Fr2Hg2F7 [#12] by DFT-r2SCAN => shortest Hg–F bond length 2.02 Å, shortest Fr–F bond length 3.02 Å
Pd3SbAs [#12] by DFT-r2SCAN => shortest Pd–As bond length 2.45 Å, shortest Pd–Sb bond length 2.70 Å
Tl3PmHo2Se6 [#12] by r²SCAN+rVV10 => shortest Ho–Se bond length 2.85 Å, shortest Pm–Se bond length 2.92 Å, shortest Tl–Se bond length 3.25 Å
Y2Zn2Al [Immm] by DFT-r2SCAN => first-neighbor distance r(Zn–Zn) 2.53 Å, shortest Zn–Al bond length 2.60 Å, shortest Y–Zn bond length 3.08 Å
HfMnRu2 [#225] by DFT-r2SCAN => shortest Hf–Ru bond length 2.71 Å, shortest Mn–Ru bond length 2.71 Å
Na2Sc2UTe6 [#12] by r²SCAN+rVV10 => shortest Sc–Te bond length 2.94 Å, shortest U–Te bond length 3.05 Å, shortest Na–Te bond length 3.16 Å
Na2VF6 [#12] by r²SCAN+U => shortest V–F bond length 1.84 Å, shortest Na–F bond length 2.26 Å
PbAcInCl6 [P42nm] by r²SCAN+rVV10 => shortest Ac–Cl bond length 2.88 Å, shortest Pb–Cl bond length 2.88 Å, shortest In–Cl bond length 3.06 Å